Within ωB97X-D3(BJ), gaseous H3PO4⁺ (doublet, cation of: phosphoric acid) is found to have a shortest P-O bond length of 1.536 Å, a longest P-O bond length of 1.576 Å and a O-H bond length of 0.972 Å.